Simulation summary

[the Bethe-Salpeter equation for an X-ray absorption spectrum (on r2SCAN's bands)] behierite (tantalum borate): σ_abs at the first B K-edge XAS peak (BSE) = 2.66 Mb